F⁻ production by DEA to gas-phase SiF3I with SiF2I as the neutral fragment; r2SCAN-D4//ωB97X-D3(BJ) (remark: not checked against measurements); 0 K thermochemical limit for the reaction 3.27 eV
amorphous HfO2 with 6.7 OH/nm², tetrakis(dimethylamido)hafnium adsorbed on a full inhibitor layer of trichloro(propyl)silane (bound by Si(nPr)Cl3 + H* → SiC3H7Cl2* + HCl; 2.5 per nm²), less one molecule per cell,, 1.19 nm² cell; HSE06-D3(BJ)//r2SCAN+rVV10 (remark: not checked against measurements; one patch of a glass that a learned potential made); molecular adsorption energy, E(surface + molecule) − E(surface) − E(molecule) -1.14 eV
amorphous In-Ga-Zn oxide (In:Ga:Zn = 2:1:2), O atom (bonded to 1 Ga and 3 Zn; 1.88 Å from the defect) at an O vacancy holding one H (charge -1; as H on metal; the missing O was bonded to 2 In and 2 Zn; nearest metals Zn at 2.0 Å, In at 2.1 Å, In at 2.3 Å, Zn at 2.4 Å and Ga at 2.7 Å); LAK on r2SCAN geometries (remark: such values missed their lab check; a learned potential made the glass; it may ionize in a larger cell; metals trap two of the electrons, and in HSE06 such forms are almost never as stable as charge +1); oxygen-17 quadrupolar coupling C_Q -2.05 MHz
gas-phase reaction InCl2(OEt) → InHCl2 + MeCHO; ωB97M-V//PBE0-D3(BJ) (remark: not checked against measurements); reaction enthalpy ΔH_r at T = 298 K 69.1 kJ mol⁻¹; Gibbs free energy change of the reaction at 298 K and 1 bar 20 kJ mol⁻¹; Gibbs free energy change of the reaction at 500 K and 1 bar -16 kJ mol⁻¹; Gibbs free energy change of the reaction at 700 K and 1 bar -52 kJ mol⁻¹
gas-phase dissociative electron attachment e⁻ + InMe2F → InMeF⁻ + CH3; r2SCAN-D4//ωB97X-D3(BJ) (remark: not checked against measurements); 0 K thermochemical limit for the reaction 0.58 eV
Ti at the coincidence interface of Mo(110) with N-terminated WC-type TaN(0001), one solute atom per 1.05 nm², matched at 15:14 surface cells, rotated by 0.4°, TaN strained by 1.4% and -0.7%; r2SCAN (remark: not checked against measurements; an idealized interface, with no sites tried inside the TaN); ΔE_seg for the most stable segregation site, bulk Mo substitutional reference (negative = attractive) -1.04 eV
gaseous CH2=CF⁺, singlet, cation of: 1-fluorovinyl radical; ωB97X-D3(BJ); zero-point energy E_ZP 0.819 eV; lowest normal-mode frequency (harmonic) 344 1/cm; maximum harmonic wavenumber ν̃_max 3174 1/cm
gaseous SiFClBr2, name: dibromochlorofluorosilane; binary-encounter-Bethe (BEB) theory on Hartree-Fock orbitals with an ωB97M-V threshold (remark: not checked against measurements); total electron-impact ionization cross section Q_ion(100 eV) 12.7 Å²; total electron-impact ionization cross section Q_ion(200 eV) 9.96 Å²; total electron-impact ionization cross section Q_ion(500 eV) 5.79 Å²; total electron-impact ionization cross section Q_ion(1000 eV) 3.50 Å²
β-trisilicon tetranitride in P63/m, #176, O_N-Mg_Si pair, charge +1, spin 1, on the N site with 3 Si at a mean 1.74 Å, about C1 symmetry, nucleus: N with 2 Si at 1.73 to 1.74 Å and 1 Mg at 2.01 Å, 3.09 Å from the atom with the most spin; HSE06; ¹⁴N HFC principal value A_ii (lowest in magnitude) -6.23 MHz; ¹⁴N A-tensor eigenvalue of intermediate magnitude -6.39 MHz; largest-magnitude principal component of the nitrogen-14 hyperfine interaction 44.0 MHz; core spin-polarisation contribution to the ¹⁴N Fermi contact term -16.6 MHz
aniline adsorbed on a free monolayer of MoS2, with one top S in 16 missing, coverage 0.72 per nm², intact; ωB97M-V//r2SCAN+rVV10 (remark: not checked against measurements); adsorption energy, defined as E(adsorbate/surface) − E(surface) − E(free adsorbate) -0.74 eV
niobium monoarsenide in I41md, #109, self-supporting film (orientation (001), thickness 1.18 nm), 8 atomic layers, unlike faces with the top one Nb-terminated; RPBE on rescaled r2SCAN geometries; Fermi-level DOS per atom 0.426 states/(eV atom)
amorphous In-Ga-Zn oxide (In:Ga:Zn = 1:1:4), Zn atom (with a share of the trapped electrons; neighbours O at 1.97, 2.02 and 2.14 Å; nearest metal Zn at 2.55 Å; 1.67 Å from the defect) at an O vacancy (charge 0; the missing O was bonded to 4 Zn; nearest metals Zn at 1.7 Å, Zn at 1.9 Å, Zn at 1.9 Å, Zn at 3.0 Å and In at 3.4 Å); r2SCAN ΔSCF (remark: not checked against measurements; a learned potential made the glass); Zn 2p XPS binding energy shift vs. the mean over Zn atoms in the defect-free film 0.10 eV
reaction Al(CH3CH(CH2)CH3)3Br* + TiBr3* → Al(CH3CH(CH2)CH3)2Br* + Ti(CH3CH(CH2)CH3)Br3* on Al-terminated γ-TiAl(110); RPBE//rev-vdW-DF2 (remark: this method puts whole depositions too far uphill; may include the slab's own magnetism); reaction energy at infinite separation of the adsorbed species 0.03 eV
amorphous Al2O3 with 7.2 OH/nm², reaction C3H9OSi* + H* → C3H10OSi at a full inhibitor layer of hexamethyldisilazane (bound by SiMe3(NHSiMe3) + H* → SiC3H9* + SiC3H11N; 2.7 per nm²), 1.11 nm² cell; transition-state theory on r2SCAN+rVV10 (remark: this method missed its lab check on layers' densities and losses; one patch of a glass that a learned potential made; the slab has a lower form); forward Arrhenius activation energy at 250 °C 0.36 eV; decadic logarithm of the prefactor k_0 (in s⁻¹) for the forward step at 250 °C 13.0; log10 of the forward rate coefficient in s⁻¹ at 250 °C 9.5; log10(k_−1/s⁻¹) for the reverse step at 250 °C 12.4; Arrhenius activation energy for desorption of the gaseous product at 250 °C 0.99 eV; log10 of the attempt frequency for desorption of the volatile product in s⁻¹ at 250 °C 18.7
transition state for the oxidative addition reaction CoCl2 + HCl → CoHCl3 in the gas phase, doublet path; ωB97X-D3(BJ) (remark: spin-contaminated); imaginary frequency magnitude 478 1/cm; overall charge on the first reactant's atoms by Hirshfeld (stockholder) partitioning 0.01 e; net unpaired spin population on the atoms from the first reactant 1.04
Si(CH3)2(ads) → SiCH3(ads) + CH3(ads) on Ir(111); optB88-vdW//rev-vdW-DF2 (remark: the same calculation in rev-vdW-DF2 missed its lab check); transition-state energy relative to the adsorbed reactant 0.31 eV
Sc3TlB in Pm-3m, r2SCAN structure; LAK + Boltzmann transport with a constant mean free path (remark: the same calculation in r2SCAN missed its lab check); apparent carrier concentration from the magnitude of the mean Hall coefficient at 295 K 1.14 ×10²² cm⁻³; μ_H(295 K) per nm of mean free path 2.94 cm²/Vs
pristine Ru(0001) slab, band of the up-and-down vibration of H bonded to three Ru (2 modes per cell) at the reacting site after the step H2 → H* + H* (H2 dissociates at a bond to H), 1.0 nm² cell; PBEsol (remark: such values missed their lab check in r2SCAN+rVV10; the product may have lower forms); intensity-weighted harmonic frequency ΣI_iω_i/ΣI_i 1127 1/cm
the gas-phase dissociative electron attachment e⁻ + GeMe3(OPh) → GeMe3⁻ + OPh; ωB97M-V//ωB97X-D3(BJ) (remark: not checked against measurements); 0 K thermochemical limit for the reaction 2.14 eV
180-degree domain wall lying in the (100) plane of tetragonal BaTiO3, at -1% biaxial strain across the polar axis; r2SCAN (remark: the same calculation in r2SCAN+rVV10 missed its lab check); tanh-profile domain wall width, 2ξ 2.2 Å
boron-containing [1-10] symmetric tilt boundary Σ11(113) in bcc molybdenum, interstitial, 1.01 solute atoms per nm²; LAK + Landauer transport (remark: the same calculation in r2SCAN missed its lab check on pure metals' clean boundaries; may not be converged; the boundary changed form in its last relaxation); increase in resistance-area product over the clean boundary -0.020 fΩ m²; AR 0.890 fΩ m²; mean reflection coefficient for electrons 51.1 %; Landauer G/A 0.5746 ×10¹⁵ S/m²
amorphous In-Ga-Zn oxide (In:Ga:Zn = 5:1:3), O atom (bonded to 1 In and 2 Ga; 2.40 Å from the defect) at interstitial H (charge -1; as a hydroxyl; nearest metals Zn at 2.3 Å, Zn at 2.6 Å, Zn at 2.6 Å, In at 2.7 Å and Ga at 3.0 Å); r2SCAN (remark: not checked against measurements; a learned potential made the glass; it may ionize in a larger cell; metals trap two of the electrons, and in HSE06 such forms are almost never as stable as charge +1; without the cell's charged background, about 0.2 eV higher per unit of positive charge; with the core hole its sign may differ); initial-state O 1s core-level binding energy shift relative to the O average in the defect-free film 0.55 eV; initial-state O 1s core-level shift (CLS) from the same atom's binding energy in the pristine structure 0.02 eV
InGaZnO4 in a low-density amorphous state at 4.75 g/cm³, O atom (of a hydroxyl; neighbours Zn at 2.12 Å (which has 3 O), In at 2.18 Å (5 O), In at 2.32 Å (5 O); H at 0.967 Å; 0.97 Å from the defect) at interstitial H (charge -1; as a hydroxyl; nearest metals In at 2.5 Å, Zn at 2.6 Å, In at 2.8 Å, Zn at 2.8 Å and Zn at 2.8 Å); LAK ΔSCF on r2SCAN geometries (remark: a learned potential made the glass; metals trap two of the electrons, and in HSE06 such forms are almost never as stable as charge +1; includes a lasting rearrangement of the glass; without the cell's charged background, about 0.2 eV higher per unit of positive charge); O 1s XPS binding energy shift vs. the mean over O atoms in the defect-free film 1.56 eV
gadolinium–scandium co-doped tetragonal HfO2 (P42/nmc), on 6.25% and 6.25% of cation sites respectively, with 3.12% of O sites vacant as compensation, stress-free, one quasi-random Hf28Gd2Sc2O62 cell; r2SCAN+rVV10 (remark: this method missed its lab check; the tetragonal cell is distorted, and is tetragonal only on average); ΔE relative to the polar Pca2_1 phase -9.5 meV per formula unit
polar orthorhombic (Pca21) HfO2 with Ga on 12.5% of the cation sites and Nb on 12.5% of the cation sites, stress-free, one quasi-random Hf24Ga4Nb4O64 cell, single domain, axis 1 the long one and 3 along the polarization as counted from fluorite; r2SCAN (remark: not checked against measurements; uncertain, as one strain is very soft); piezoelectric charge coefficient (d31) -51.5 pm/V; piezoelectric charge coefficient (d32) -3.0 pm/V; piezoelectric charge coefficient (d15) -20.7 pm/V; piezoelectric charge coefficient (d24) 4.4 pm/V
gaseous Ti(OiPr), name: isopropoxotitanium; ωB97M-V//ωB97X-D3(BJ) (remark: the doublet is spin-contaminated, so the true gap may differ much; a ground state's spin is unsure); electronic spin-state splitting E_doublet − E_quartet -0.08 eV
the gas-phase reaction PtBr4 → PtBr3 + Br; PBE0-D3(BJ) (remark: not checked against measurements; the functionals disagree widely; a ground state's spin is unsure); bond dissociation enthalpy (BDE) at 298 K 160.4 kJ mol⁻¹; reaction entropy at 298 K and 1 bar 143 J/(mol K)
gas-phase reaction Pb(OiPr)2 → Pb(OiPr) + OiPr; r2SCAN-D4//PBE0-D3(BJ) (remark: not checked against measurements); bond dissociation enthalpy (BDE) at 298 K 267.0 kJ mol⁻¹
GeMgNi in Pnma, #62, r2SCAN structure, axes b < a < c; HSE06; specific Sharvin conductance, (111) plane 0.576 ×10¹⁵ S/m²
lanthanum–yttrium co-doped tetragonal Hf0.5Zr0.5O2 (P42/nmc), on 3.12% and 3.12% of cation sites respectively, with 1.56% of O sites vacant as compensation, stress-free, one quasi-random Hf15Zr15LaYO63 cell; r2SCAN+rVV10 (remark: the tetragonal cell is distorted, and is tetragonal only on average); mass per unit volume 8.108 g/cm^3
bare Cu(111), ordered monolayer of the phosphonic acid C2H7O3P (R-PO(OH)2 → RPO3H* + ½ H2, R = ethyl), 4.55 molecules per nm², 1 per cell; rev-vdW-DF2; mean number of surface anchoring bonds 3 per molecule; mean molecule–substrate oxygen–copper bond distance 2.18 Å
clean TiN(100), reaction SiMe3(NMe2) → C5H14NSi* + H* (by C-H scission, with the H going to the surface's N; SiMe3(NMe2) = (dimethylamino)trimethylsilane), 1.16 nm² cell, gas at 10 Pa; transition-state theory on rev-vdW-DF2//r2SCAN+rVV10 (remark: this method missed its lab check on sticking probabilities; with estimated vibrations); decadic logarithm of the rate coefficient in s⁻¹ for reaction out of the adsorbed state at 250 °C 3.1